First-principles data

formula & symmetry & theory & mean nearest-neighbour (NN) distance of tantalum for a coordination number of 7 [Å] \\
\hline
O$_{4}$TaY & No. 4 & PBE & 2.080 \\